Simulation summary

AlTlF$_{4}$ (I4/mcm) was studied in DFT-PBEsol, where its computed E$_{g}$^dir equals 4.141 eV.